First-principles data

Task: estimate the r2SCAN+U result for trigonal CsBaNpBr6 (cesium barium neptunium bromide) [P-31c, No. 163].
Answer: energy separation between the spin-up and spin-down valence band maxima 1.56 eV and energy of the other spin channel's band edge above the conduction band minimum 0.84 eV

Q: What does r2SCAN+U+rVV10 give for orthorhombic Na5TiCl8 (sodium titanium chloride) [Cmmm, No. 65]?
A: The energy separation between the spin-up and spin-down valence band maxima is 1.61 eV and the energy of the other spin channel's band edge above the conduction band minimum is 0.66 eV.

Q: What does r2SCAN+U give for orthorhombic CaCr2O(PO4)2 [Pnma, No. 62]?
A: The energy separation between the spin-up and spin-down valence band maxima is 1.55 eV and the energy of the other spin channel's band edge above the conduction band minimum is 0.84 eV.

Task: estimate the r2SCAN+U result for In3CrF6 [R-3].
Answer: energy separation between the spin-up and spin-down valence band maxima 0.01 eV and energy of the other spin channel's band edge above the conduction band minimum 0.49 eV

Task: estimate the r2SCAN meta-GGA result for orthorhombic Sr3PuN4 (strontium plutonium nitride) [Fmm2, No. 42].
Answer: energy separation between the spin-up and spin-down valence band maxima 0.59 eV and energy of the other spin channel's band edge above the conduction band minimum 1.04 eV

Q: What does r2SCAN+rVV10 give for Na3LaU2Se6 [C2/m]?
A: The energy separation between the spin-up and spin-down valence band maxima is 2.23 eV and the energy of the other spin channel's band edge above the conduction band minimum is 0.36 eV.

Task: estimate the r2SCAN+U result for PuZrF6 [R-3m].
Answer: energy separation between the spin-up and spin-down valence band maxima 7.47 eV and energy of the other spin channel's band edge above the conduction band minimum 0.30 eV

Q: What does r2SCAN+U give for rhombohedral CeAc3O6 (cerium actinium oxide) [R-3, No. 148]?
A: The energy separation between the spin-up and spin-down valence band maxima is 3.13 eV and the energy of the other spin channel's band edge above the conduction band minimum is 0.03 eV.

Task: estimate the r2SCAN+U result for rhombohedral RbTl2V3F12 (rubidium thallium vanadium fluoride) [R-3m, No. 166].
Answer: energy separation between the spin-up and spin-down valence band maxima 2.34 eV and energy of the other spin channel's band edge above the conduction band minimum 1.32 eV

Task: estimate the r2SCAN+U result for monoclinic Rb2NpO2Cl4 [C2/m, No. 12].
Answer: energy separation between the spin-up and spin-down valence band maxima 0.00 eV and energy of the other spin channel's band edge above the conduction band minimum 0.55 eV

Q: What does r2SCAN+U give for orthorhombic RbNa2TiF6 (rubidium sodium titanium fluoride) [Pnnm, No. 58]?
A: The energy separation between the spin-up and spin-down valence band maxima is 4.64 eV and the energy of the other spin channel's band edge above the conduction band minimum is 0.45 eV.

Task: estimate the r2SCAN meta-GGA result for RuNb3(PO4)6 [R3].
Answer: energy separation between the spin-up and spin-down valence band maxima 0.41 eV and energy of the other spin channel's band edge above the conduction band minimum 0.18 eV

Q: What does r2SCAN meta-GGA give for NpB12H12 [P1]?
A: The energy separation between the spin-up and spin-down valence band maxima is 5.16 eV and the energy of the other spin channel's band edge above the conduction band minimum is 0.17 eV.

Task: estimate the r2SCAN+U result for monoclinic BaMoF7 (barium molybdenum fluoride) [P21/m, No. 11].
Answer: energy separation between the spin-up and spin-down valence band maxima 2.28 eV and energy of the other spin channel's band edge above the conduction band minimum 0.67 eV

Q: What does r2SCAN+U give for MnWF6 [R-3]?
A: The energy separation between the spin-up and spin-down valence band maxima is 0.77 eV and the energy of the other spin channel's band edge above the conduction band minimum is 1.04 eV.

Task: estimate the r2SCAN meta-GGA result for rhombohedral InRuF6 (indium ruthenium fluoride) [R-3, No. 148].
Answer: energy separation between the spin-up and spin-down valence band maxima 0.43 eV and energy of the other spin channel's band edge above the conduction band minimum 0.85 eV

Task: estimate the r2SCAN+U result for monoclinic Mo4O4(PO4)5 [Cc, No. 9].
Answer: energy separation between the spin-up and spin-down valence band maxima 1.22 eV and energy of the other spin channel's band edge above the conduction band minimum 0.03 eV

Q: What does r2SCAN+U give for triclinic Mn2FeAlO6 (manganese iron aluminum oxide) [P1, No. 1]?
A: The energy separation between the spin-up and spin-down valence band maxima is 1.44 eV and the energy of the other spin channel's band edge above the conduction band minimum is 2.32 eV.

Task: estimate the r2SCAN+U result for trigonal K3CaNp2O9 (potassium calcium neptunium oxide) [P3m1, No. 156].
Answer: energy separation between the spin-up and spin-down valence band maxima 0.01 eV and energy of the other spin channel's band edge above the conduction band minimum 0.06 eV

Q: What does r2SCAN+U give for triclinic Cs2NiPu3O12 (cesium nickel plutonium oxide) [P-1, No. 2]?
A: The energy separation between the spin-up and spin-down valence band maxima is 0.34 eV and the energy of the other spin channel's band edge above the conduction band minimum is 0.37 eV.

Q: What does r2SCAN+U give for tetragonal CaCoFeF6 (calcium cobalt iron fluoride) [P42nm, No. 102]?
A: The energy separation between the spin-up and spin-down valence band maxima is 1.28 eV and the energy of the other spin channel's band edge above the conduction band minimum is 0.66 eV.

Q: What does r2SCAN+U give for Ba2Co2F11 [P32]?
A: The energy separation between the spin-up and spin-down valence band maxima is 0.15 eV and the energy of the other spin channel's band edge above the conduction band minimum is 0.38 eV.

Task: estimate the r2SCAN+U result for monoclinic Cs2Ba2NpO6 (cesium barium neptunium oxide) [C2/m, No. 12].
Answer: energy separation between the spin-up and spin-down valence band maxima 0.12 eV and energy of the other spin channel's band edge above the conduction band minimum 0.12 eV

Q: What does r2SCAN+U give for orthorhombic LaBiMn2O6 (lanthanum bismuth manganese oxide) [Pmc21, No. 26]?
A: The energy separation between the spin-up and spin-down valence band maxima is 1.29 eV and the energy of the other spin channel's band edge above the conduction band minimum is 2.24 eV.

Q: What does r2SCAN+U give for cubic Rb2LiCeI6 (rubidium lithium cerium iodide) [Fm-3m, No. 225]?
A: The energy separation between the spin-up and spin-down valence band maxima is 0.45 eV and the energy of the other spin channel's band edge above the conduction band minimum is 0.91 eV.

Q: What does r2SCAN+rVV10 give for triclinic C24H16CuF6O4 [P-1, No. 2]?
A: The energy separation between the spin-up and spin-down valence band maxima is 0.11 eV and the energy of the other spin channel's band edge above the conduction band minimum is 0.34 eV.

Task: estimate the r2SCAN+U result for monoclinic K2CePuO4 (potassium cerium plutonium oxide) [P2/m, No. 10].
Answer: energy separation between the spin-up and spin-down valence band maxima 3.18 eV and energy of the other spin channel's band edge above the conduction band minimum 0.37 eV

Q: What does r2SCAN meta-GGA give for rhombohedral Sc3CrS6 (scandium chromium sulfide) [R-3, No. 148]?
A: The energy separation between the spin-up and spin-down valence band maxima is 0.02 eV and the energy of the other spin channel's band edge above the conduction band minimum is 0.39 eV.

Q: What does r2SCAN meta-GGA give for Rb5KF7 [Cmcm]?
A: The energy separation between the spin-up and spin-down valence band maxima is 0.01 eV and the energy of the other spin channel's band edge above the conduction band minimum is 5.21 eV.

Q: What does r2SCAN meta-GGA give for cubic Gd2(CO3)3 [I213, No. 199]?
A: The energy separation between the spin-up and spin-down valence band maxima is 0.01 eV and the energy of the other spin channel's band edge above the conduction band minimum is 1.39 eV.

Task: estimate the r2SCAN+U result for CaCoTeO6 [Cc].
Answer: energy separation between the spin-up and spin-down valence band maxima 0.14 eV and energy of the other spin channel's band edge above the conduction band minimum 0.34 eV

Q: What does r2SCAN+U give for monoclinic Sr2HoMoO6 (strontium holmium molybdenum oxide) [P21/c, No. 14]?
A: The energy separation between the spin-up and spin-down valence band maxima is 1.82 eV and the energy of the other spin channel's band edge above the conduction band minimum is 0.51 eV.